orthorhombic CaCdCu4O6 in #25 by HISS => DOS within ~0.4 eV of EF 0.192 states/eV per atom
tetragonal Na2GeMoN4 in #82, +0.8% uniaxial deformation along [001] by DFT-PBEsol => E_strain 0.152 meV per atom, uniaxial stress σ (positive in tension) 0.430 GPa